Within HSE, Au substituting for Mg in SrMg2InGe [I4mm] (1 in 10) is found to have a substitutional energy of -0.29 eV.